First-principles data

Compound & Symmetry & Functional & Result & measured \\
\hline
39H-carborundum & - & r2SCAN shifted to the HSE06 gap & refractive index in the long-wavelength limit 2.50; high-frequency dielectric constant 6.24; refractive index at 589 nm 2.57; double refraction at long wavelengths 0.037; refractive-index anisotropy at 589 nm 0.045; ν$_{d}$ 31 & SiC (moissanite, P63mc): size of the birefringence 0.043 (synthetic); SiC (phase not stated): refractive index 2.68 (average), electronic permittivity 6.7 (approximate) \\
Sr6La4Zn3Ru2O20 & P1 & r2SCAN shifted to the HSE06 gap & refractive index in the long-wavelength limit 2.15; high-frequency dielectric constant 4.64; refractive index at 589 nm 2.27; double refraction at long wavelengths 0.029; refractive-index anisotropy at 589 nm 0.056; absorption threshold for vertical transitions at α = 1 μm⁻¹ 2.61 eV & - \\
orthorhombic thulium chromium sulfide (Tm$_{2}$CrS$_{4}$) & Pca2$_{1}$ & r2SCAN shifted to the HSE06 gap & refractive index in the long-wavelength limit 2.82; high-frequency dielectric constant 7.94; refractive index at 589 nm 2.65; double refraction at long wavelengths 0.402; refractive-index anisotropy at 589 nm 1.612; absorption threshold for vertical transitions at α = 1 μm⁻¹ 1.44 eV & - \\
monoclinic rubidium scandium neptunium sulfide (Rb$_{3}$ScNp$_{2}$S$_{6}$) & C2/m & r2SCAN+rVV10 shifted to the HSE06 gap & refractive index in the long-wavelength limit 2.42; high-frequency dielectric constant 5.83; refractive index at 589 nm 2.67; double refraction at long wavelengths 0.424; refractive-index anisotropy at 589 nm 0.648; absorption threshold for vertical transitions at α = 1 μm⁻¹ 1.66 eV & - \\